Simulation summary

reaction SiHC(CH3)(NCH3)2* → Me-amd* + SiH* on Ni(111), Me-amd: N,N'-dimethylacetamidinate by harmonic transition-state theory on r2SCAN+rVV10//rev-vdW-DF2 (remark: the same calculation in rev-vdW-DF2 missed its lab check on barriers) -> log10 of the forward rate constant in s⁻¹ at 200 °C 12.5, log10 of the forward rate constant in s⁻¹ at 300 °C 12.5, log10 of the forward rate constant in s⁻¹ at 400 °C 12.6, log10(k_rev/s⁻¹) at 300 °C, per site at unit coverages -1.3
reaction Al(CH3O)* → Al* + CH3O* on Al-terminated D023-ZrAl3(110) by harmonic transition-state theory on optB88-vdW//rev-vdW-DF2 (remark: the same calculation in rev-vdW-DF2 missed its lab check on barriers; the barrier may be far too high, as the top wasn't joined to the reactant; no saddle, as the path falls straight to the products) -> log10 of the forward rate constant in s⁻¹ at 200 °C 10.3, log10 of the forward rate constant in s⁻¹ at 300 °C 10.7, log10 of the forward rate constant in s⁻¹ at 400 °C 11.1, log10(k_rev/s⁻¹) at 300 °C, per site at unit coverages 6.6
reaction Ti(CH3CH(CH3)O)4* → Ti(CH3CH(CH3)O)3(CH3C(CH3)O)* + H* on Si-terminated C54-TiSi2(111) precovered with 8.8 Si per nm², slab cell with a surface area of 1.82 nm² by harmonic transition-state theory on rev-vdW-DF2 (remark: this method missed its lab check on clean surfaces' barriers; the barrier may be too high, as the path starts above the reactants' lowest state; the search may have missed a lower arrangement of the layer; may be too fast, as any rise to the separated fragments isn't counted) -> log10 of the forward rate constant in s⁻¹ at 200 °C -4.0, log10 of the forward rate constant in s⁻¹ at 300 °C -1.0, log10 of the forward rate constant in s⁻¹ at 400 °C 1.1, base-10 logarithm of the reactive sticking coefficient at 300 °C -6.2
MoO2I2* → MoOI2* + O* on Mo(321) precovered with 12.6 NH/nm², slab cell with a surface area of 1.11 nm² by harmonic transition-state theory on rev-vdW-DF2 (remark: this method missed its lab check on clean surfaces' barriers; it may split as it lands; the barrier may be too high, as the path starts above the reactants' lowest state; the layer rearranges into a higher form than its reference, and a lower one may exist; may be too fast, as any rise to the separated fragments isn't counted) -> log10 of the forward rate constant in s⁻¹ at 200 °C 1.0, log10 of the forward rate constant in s⁻¹ at 300 °C 2.9, log10 of the forward rate constant in s⁻¹ at 400 °C 4.3
CH3C(O)O* → CH2C(O)O* + H* on Rh(100) by harmonic transition-state theory on optB88-vdW//rev-vdW-DF2 (remark: the same calculation in rev-vdW-DF2 missed its lab check on barriers) -> log10 of the forward rate constant in s⁻¹ at 200 °C 5.3, log10 of the forward rate constant in s⁻¹ at 300 °C 6.3, log10 of the forward rate constant in s⁻¹ at 400 °C 7.0, log10(k_rev/s⁻¹) at 300 °C, per site at unit coverages 7.4
the reaction Rh(cyclo[CCHCHCHCH])(C2H4)2* → Rh(C2H4)2* + cyclo[CCHCHCHCH]* on Al/Rh-terminated RhAl(110) by harmonic transition-state theory on r2SCAN+rVV10//rev-vdW-DF2 (remark: the same calculation in rev-vdW-DF2 missed its lab check on barriers; an adsorbate's ring lies on the surface, and has nearly left its metal) -> log10 of the forward rate constant in s⁻¹ at 200 °C 6.3, log10 of the forward rate constant in s⁻¹ at 300 °C 7.5, log10 of the forward rate constant in s⁻¹ at 400 °C 8.4
the reaction CH3CN* → CH2CN* + H* on Ni/Si-terminated NiSi(010) (axes b < a < c) by harmonic transition-state theory on optB88-vdW//rev-vdW-DF2 (remark: the same calculation in rev-vdW-DF2 missed its lab check on barriers) -> log10 of the forward rate constant in s⁻¹ at 200 °C 1.1, log10 of the forward rate constant in s⁻¹ at 300 °C 3.0, log10 of the forward rate constant in s⁻¹ at 400 °C 4.3, log10(k_rev/s⁻¹) at 300 °C, per site at unit coverages 4.9, base-10 logarithm of the reactive sticking coefficient at 300 °C -0.1
the reaction C2H5* → CH3* + CH2* on Al/Cu-terminated η2-CuAl(001) (axes b < c < a) by harmonic transition-state theory on rev-vdW-DF2 (remark: this method missed its lab check on barriers) -> log10 of the forward rate constant in s⁻¹ at 200 °C -11.0, log10 of the forward rate constant in s⁻¹ at 300 °C -6.8, log10 of the forward rate constant in s⁻¹ at 400 °C -3.9, log10(k_rev/s⁻¹) at 300 °C, per site at unit coverages -7.4
Co(acac)3* decomposition to Co(acac)2* and acac* over Co(0001), acac: acetylacetonate by harmonic transition-state theory on RPBE//rev-vdW-DF2 (remark: close to its periodic image, so may depend on the cell's size; it probably has a faster way to split; no saddle, and the path may rise further; the reactant is unbound in this method, so this means little) -> log10 of the forward rate constant in s⁻¹ at 200 °C 11.2, log10 of the forward rate constant in s⁻¹ at 300 °C 11.5, log10 of the forward rate constant in s⁻¹ at 400 °C 11.7
CCHNH2(ads) → CCHNH(ads) + H(ads) on CoSi2(110) with mixed Co/Si termination by harmonic transition-state theory on optB88-vdW//rev-vdW-DF2 (remark: the same calculation in rev-vdW-DF2 missed its lab check on barriers) -> log10 of the forward rate constant in s⁻¹ at 200 °C 1.6, log10 of the forward rate constant in s⁻¹ at 300 °C 3.3, log10 of the forward rate constant in s⁻¹ at 400 °C 4.6, log10(k_rev/s⁻¹) at 300 °C, per site at unit coverages 2.7
reaction Cu(hfac)(vtms)* + H* → Cu(vtms)* + Hhfac* on Al-terminated θ-CuAl2(001) precovered with 13.7 H per nm², 1.83 nm² cell, Hhfac: hexafluoroacetylacetone (enol), hfac: hexafluoroacetylacetonate, vtms: vinyltrimethylsilane, SiC5H12 by harmonic transition-state theory on RPBE//rev-vdW-DF2 (remark: the surface itself rearranges; the layer rearranges into a higher form than its reference, and a lower one may exist; it may split as it lands; may include a further rebuilding of the surface; may be too fast, as any rise to the separated fragments isn't counted) -> log10 of the forward rate coefficient in s⁻¹ per surface site at 200 °C, for unit coverages of the reactants -6.2, log10 of the forward rate coefficient in s⁻¹ per surface site at 300 °C, for unit coverages of the reactants -2.7, log10 of the forward rate coefficient in s⁻¹ per surface site at 400 °C, for unit coverages of the reactants -0.2
reaction AlH3(N(CH3)3)* → AlH3* + N(CH3)3* on Al-terminated Al3Ta(110) precovered with 17.2 Al per nm², slab cell with a surface area of 1.4 nm² by harmonic transition-state theory on RPBE//rev-vdW-DF2 (remark: may be too fast, as any rise to the separated fragments isn't counted) -> log10 of the forward rate constant in s⁻¹ at 200 °C 5.9, log10 of the forward rate constant in s⁻¹ at 300 °C 7.2, log10 of the forward rate constant in s⁻¹ at 400 °C 8.1, base-10 logarithm of the reactive sticking coefficient at 300 °C -10.8
the reaction CH3CH2OH* → CH3CH2O* + H* on Ru(0001) precovered with 1.3 dmbd per nm², 1.59 nm² cell, dmbd: 2,3-dimethylbutadiene by harmonic transition-state theory on optB88-vdW//rev-vdW-DF2 (remark: the same calculation in rev-vdW-DF2 missed its lab check on clean surfaces' barriers) -> log10 of the forward rate constant in s⁻¹ at 200 °C 7.3, log10 of the forward rate constant in s⁻¹ at 300 °C 8.3, log10 of the forward rate constant in s⁻¹ at 400 °C 9.0, log10(k_rev/s⁻¹) at 300 °C, per site at unit coverages 2.7
the reaction IrH(CO)4* → IrH(CO)3* + CO* on Ir(111) precovered with 5.8 NH per nm², 1.03 nm² cell by harmonic transition-state theory on rev-vdW-DF2 (remark: this method missed its lab check on clean surfaces' barriers; the layer rearranges into a higher form than its reference, and a lower one may exist; an adsorbed state may be short-lived; an earlier saddle may be higher; may be too fast, as any rise to the separated fragments isn't counted) -> log10 of the forward rate constant in s⁻¹ at 200 °C 11.7, log10 of the forward rate constant in s⁻¹ at 300 °C 11.9, log10 of the forward rate constant in s⁻¹ at 400 °C 12.1
Al(CH3)3Cl* dissociation into Al(CH3)2Cl* and CH3* on W(110) by harmonic transition-state theory on r2SCAN+rVV10//rev-vdW-DF2 (remark: the same calculation in rev-vdW-DF2 missed its lab check on barriers; a bond is so stretched that an adsorbate may be little more than its pieces) -> log10 of the forward rate constant in s⁻¹ at 200 °C 12.5, log10 of the forward rate constant in s⁻¹ at 300 °C 12.5, log10 of the forward rate constant in s⁻¹ at 400 °C 12.5
Si3H8(ads) → SiH3SiH2SiH2(ads) + H(ads) on Si-terminated NiSi2(111), CO-precovered at 7.8 nm⁻², slab cell with a surface area of 1.15 nm² by harmonic transition-state theory on optB88-vdW//rev-vdW-DF2 (remark: the same calculation in rev-vdW-DF2 missed its lab check on clean surfaces' barriers; the surface itself rearranges; the layer rearranges into a lower form than its reference; an adsorbed state may be short-lived; the layer has a lower arrangement that the search missed; counts from the reactant's rearranged layer; the top may be too high, as its layer is in a higher form than the reactant's; the layer is metastable) -> log10 of the forward rate constant in s⁻¹ at 200 °C 4.1, log10 of the forward rate constant in s⁻¹ at 300 °C 5.3, log10 of the forward rate constant in s⁻¹ at 400 °C 6.2
N(CH3)2(ads) → CH3NCH2(ads) + H(ads) on tetragonal MoSi2(110) (Mo/Si termination) by harmonic transition-state theory on RPBE//rev-vdW-DF2 -> log10 of the forward rate constant in s⁻¹ at 200 °C 2.5, log10 of the forward rate constant in s⁻¹ at 300 °C 4.1, log10 of the forward rate constant in s⁻¹ at 400 °C 5.3, log10(k_rev/s⁻¹) at 300 °C, per site at unit coverages 4.4
reaction Rh(CH2CHCH2)(CO)2* → Rh(CH2CHCH)(CO)2* + H* on Si-terminated MnP-type RhSi(011) (axes b < a < c) precovered with 12.6 H per nm², slab cell with a surface area of 1.58 nm² by harmonic transition-state theory on RPBE//rev-vdW-DF2 (remark: the layer rearranges into a higher form than its reference, and a lower one may exist; may be too fast, as any rise to the separated fragments isn't counted; the reactant is unbound in this method, so this means little) -> log10 of the forward rate constant in s⁻¹ at 200 °C -5.6, log10 of the forward rate constant in s⁻¹ at 300 °C -2.2, log10 of the forward rate constant in s⁻¹ at 400 °C 0.2
surface step Al(CH3)3(ads) → Al(CH3)2(ads) + CH3(ads) on Al/Sc-terminated Al3Sc(111) with a preadsorbed acac coverage of 2.5 nm⁻², 2.03 nm² cell, acac: acetylacetonate by harmonic transition-state theory on optB88-vdW//rev-vdW-DF2 (remark: the same calculation in rev-vdW-DF2 missed its lab check on clean surfaces' barriers; the layer rearranges into a higher form than its reference, and a lower one may exist) -> log10 of the forward rate constant in s⁻¹ at 200 °C 6.4, log10 of the forward rate constant in s⁻¹ at 300 °C 7.5, log10 of the forward rate constant in s⁻¹ at 400 °C 8.2, log10(k_rev/s⁻¹) at 300 °C, per site at unit coverages 2.8, log₁₀ of the reaction probability per gas-surface collision at 300 °C, without blocking by the layer -3.0
AlH2(CH3)* fragmentation step giving AlH2* + CH3* on a RuAl(110) slab with an Al/Ru mixed termination by harmonic transition-state theory on optB88-vdW//rev-vdW-DF2 (remark: the same calculation in rev-vdW-DF2 missed its lab check on barriers; a bond is so stretched that an adsorbate may be little more than its pieces; the barrier may be far too high, as the path may not begin at the reactant's lowest pose; no saddle, as the path falls straight to the products) -> log10 of the forward rate constant in s⁻¹ at 200 °C -0.8, log10 of the forward rate constant in s⁻¹ at 300 °C 1.4, log10 of the forward rate constant in s⁻¹ at 400 °C 2.9
reaction AlH2(EtCp)* → AlH(EtCp)* + H* on Al/Co-terminated CoAl(110) by harmonic transition-state theory on RPBE//rev-vdW-DF2 (remark: an adsorbate's ring lies on the surface, and has nearly left its metal) -> log10 of the forward rate constant in s⁻¹ at 200 °C 12.8, log10 of the forward rate constant in s⁻¹ at 300 °C 12.9, log10 of the forward rate constant in s⁻¹ at 400 °C 12.9, log10(k_rev/s⁻¹) at 300 °C, per site at unit coverages 13.0
the reaction Hf(NH2)CpCl2* → HfCp(NH)Cl2* + H* on Hf/N-terminated HfN(100) by harmonic transition-state theory on rev-vdW-DF2 (remark: this method missed its lab check on barriers; the barrier may be too low, as DFT didn't follow the whole path) -> log10 of the forward rate constant in s⁻¹ at 200 °C 0.7, log10 of the forward rate constant in s⁻¹ at 300 °C 2.9, log10 of the forward rate constant in s⁻¹ at 400 °C 4.5, log10(k_rev/s⁻¹) at 300 °C, per site at unit coverages 0.6
reaction Ta((CH3)3CN)(N(CH3)2)2N* + H* → Ta((CH3)3CN)(N(CH3)2)N* + HN(CH3)2* on N-terminated ε-TaN(10-11) by harmonic transition-state theory on optB88-vdW//rev-vdW-DF2 (remark: the same calculation in rev-vdW-DF2 missed its lab check on barriers) -> log10 of the forward rate coefficient in s⁻¹ per surface site at 200 °C, for unit coverages of the reactants -8.3, log10 of the forward rate coefficient in s⁻¹ per surface site at 300 °C, for unit coverages of the reactants -4.7, log10 of the forward rate coefficient in s⁻¹ per surface site at 400 °C, for unit coverages of the reactants -2.2, log10(k_rev/s⁻¹) at 300 °C, per site at unit coverages -2.9
reaction cyclo[CH(CH2CH3)CH2CH2CH2CH2]* → cyclo[C(CH2CH3)CH2CH2CH2CH2]* + H* on Al-terminated Ni2Al3(10-11) by harmonic transition-state theory on rev-vdW-DF2 (remark: this method missed its lab check on barriers) -> log10 of the forward rate constant in s⁻¹ at 200 °C -2.2, log10 of the forward rate constant in s⁻¹ at 300 °C 0.3, log10 of the forward rate constant in s⁻¹ at 400 °C 2.1, log10(k_rev/s⁻¹) at 300 °C, per site at unit coverages -2.0, base-10 logarithm of the reactive sticking coefficient at 300 °C -11.3
CF2O* → CFO* + F* on Pt(111) by harmonic transition-state theory on r2SCAN+rVV10//rev-vdW-DF2 (remark: the same calculation in rev-vdW-DF2 missed its lab check on barriers) -> log10 of the forward rate constant in s⁻¹ at 200 °C 9.5, log10 of the forward rate constant in s⁻¹ at 300 °C 9.6, log10 of the forward rate constant in s⁻¹ at 400 °C 9.7, log10(k_rev/s⁻¹) at 300 °C, per site at unit coverages 8.3, base-10 logarithm of the reactive sticking coefficient at 300 °C -2.9
reaction MoOCl4* + H* → MoOCl3* + HCl* on Si-terminated Mo3Si(110) precovered with 14.8 H per nm², slab cell with a surface area of 1.35 nm² by harmonic transition-state theory on RPBE//rev-vdW-DF2 (remark: the layer rearranges into a higher form than its reference, and a lower one may exist; it may split as it lands; the barrier may be too high, as the path starts above the reactants' lowest state; the barrier may be too low, as DFT didn't follow the whole path; may be too fast, as any rise to the separated fragments isn't counted) -> log10 of the forward rate coefficient in s⁻¹ per surface site at 200 °C, for unit coverages of the reactants -3.5, log10 of the forward rate coefficient in s⁻¹ per surface site at 300 °C, for unit coverages of the reactants -0.5, log10 of the forward rate coefficient in s⁻¹ per surface site at 400 °C, for unit coverages of the reactants 1.7
reaction H2* + Cl* → HCl* + H* on Si-terminated tetragonal WSi2(112) precovered with 8.0 Cl per nm², slab cell with a surface area of 1.24 nm² by harmonic transition-state theory on rev-vdW-DF2 (remark: this method missed its lab check on clean surfaces' barriers; the surface itself rearranges; the layer rearranges into a lower form than its reference; the layer has a lower arrangement that the search missed; the barrier may be too high, as the path starts above the reactants' lowest state; may include a further rebuilding of the surface; DFT didn't follow the whole path) -> log10 of the forward rate coefficient in s⁻¹ per surface site at 200 °C, for unit coverages of the reactants -5.6, log10 of the forward rate coefficient in s⁻¹ per surface site at 300 °C, for unit coverages of the reactants -3.1, log10 of the forward rate coefficient in s⁻¹ per surface site at 400 °C, for unit coverages of the reactants -1.3
I loss from adsorbed cyclo[CH(SiI)CHCHCHCH] to give adsorbed cyclo[CH(Si)CHCHCHCH] and adsorbed I on Sc/Si-terminated ScSi(010) (axes ordered c < a < b) by harmonic transition-state theory on r2SCAN+rVV10//rev-vdW-DF2 (remark: the same calculation in rev-vdW-DF2 missed its lab check on barriers) -> log10 of the forward rate constant in s⁻¹ at 200 °C 11.5, log10 of the forward rate constant in s⁻¹ at 300 °C 11.7, log10 of the forward rate constant in s⁻¹ at 400 °C 11.7, log10(k_rev/s⁻¹) at 300 °C, per site at unit coverages -4.3
dissociation SiH4* → SiH3* + H* on the mixed Ru/Si-terminated RuSi(110) surface (CsCl structure) precovered with 2.1 tmm per nm², 0.97 nm² cell, tmm: trimethylenemethane by harmonic transition-state theory on optB88-vdW//rev-vdW-DF2 (remark: the same calculation in rev-vdW-DF2 missed its lab check on clean surfaces' barriers; it may split as it lands) -> log10 of the forward rate constant in s⁻¹ at 200 °C 10.7, log10 of the forward rate constant in s⁻¹ at 300 °C 11.2, log10 of the forward rate constant in s⁻¹ at 400 °C 11.5
the reaction SiH2I2* → SiH2I* + I* on Co/Si-terminated CoSi(100) precovered with 3.2 Me-amd per nm², 1.56 nm² cell, Me-amd: N,N'-dimethylacetamidinate by harmonic transition-state theory on r2SCAN+rVV10//rev-vdW-DF2 (remark: the same calculation in rev-vdW-DF2 missed its lab check on clean surfaces' barriers; it may split as it lands; the layer has a lower arrangement that the search missed; the saddle has no imaginary mode on a rigid slab; the saddle is mainly another motion than the bond's breaking; the slab's lower magnetic state isn't used) -> log10 of the forward rate constant in s⁻¹ at 200 °C 8.5, log10 of the forward rate constant in s⁻¹ at 300 °C 9.1, log10 of the forward rate constant in s⁻¹ at 400 °C 9.5
the reaction CH3O* → CH3* + O* on Si-terminated HfSi(210) (axes b < c < a) by harmonic transition-state theory on rev-vdW-DF2 (remark: this method missed its lab check on barriers; a structure isn't fully relaxed) -> log10 of the forward rate constant in s⁻¹ at 200 °C -0.5, log10 of the forward rate constant in s⁻¹ at 300 °C 1.8, log10 of the forward rate constant in s⁻¹ at 400 °C 3.5, log10(k_rev/s⁻¹) at 300 °C, per site at unit coverages -5.2
reaction Al(CH3CH(CH2)CH3)(EtCp)* → Al(CH3CH(CH2)CH3)* + (EtCp)* on Al-terminated NiAl(100) by harmonic transition-state theory on rev-vdW-DF2 (remark: this method missed its lab check on barriers; an adsorbate's ring lies on the surface, and has nearly left its metal; no saddle, as the path falls straight to the products) -> log10 of the forward rate constant in s⁻¹ at 200 °C 10.9, log10 of the forward rate constant in s⁻¹ at 300 °C 11.3, log10 of the forward rate constant in s⁻¹ at 400 °C 11.6